| formula | case | method | remark | ¹¹⁵In NQCC (C_Q) [MHz] |
|---|---|---|---|---|
| low-density amorphous InGaZnO4 (5.24 g/cm³) | In atom (bonded to 5 O; 3.09 Å from the defect) at interstitial H (charge +1; as a hydroxyl; nearest metals Zn at 2.4 Å, In at 2.6 Å, In at 2.9 Å, In at 3.1 Å and Ga at 3.2 Å) | HSE06 on r2SCAN geometries | such values missed their lab check, which had only other elements; a learned potential made the glass | 240 |